Simulation summary

* Mg2ScNpN4 in #10: r²SCAN J_s 0.24 T
* K2PuF6 in #71: r²SCAN J_s 0.31 T
* Eu3P6O6N8 in P-3: r²SCAN J_s 0.88 T
* CuFe2(PO4)3 in C2/c: r²SCAN+U J_s 0.44 T, Fermi-level spin polarization 59 %
* Ba3YFe2O8 in #164: r²SCAN+U J_s 0.45 T, Fermi-level spin polarization 100 %
* K3GdI6 in #5: r²SCAN+rVV10 J_s 0.18 T
* Sc2HfRu3Ge3 in Amm2: r²SCAN J_s 0.001 T, Fermi-level spin polarization 5 %
* Ti3Fe2Co in P4/mmm: r²SCAN J_s 0.16 T, Fermi-level spin polarization 55 %
* Co8N in Fm-3m: r²SCAN J_s 1.70 T, Fermi-level spin polarization -68 %
* Ce5Cu19P12 in #157: r²SCAN J_s 0.030 T, Fermi-level spin polarization -7 %
* ZrTi3Fe4 in #123: r²SCAN J_s 0.26 T, Fermi-level spin polarization -19 %
* Rb2NpCl6 in #225: r²SCAN+U J_s 0.12 T
* K3Ce3ZrS8 in #166: r²SCAN+rVV10 J_s 0.027 T
* SrTa2F11 in #72: r²SCAN J_s 0.054 T, Fermi-level spin polarization 100 %
* Sc6SbTe2 in #62: r²SCAN J_s 0.031 T, Fermi-level spin polarization 19 %
* Ce2Fe17H3 in #166: r²SCAN J_s 1.75 T, Fermi-level spin polarization -58 %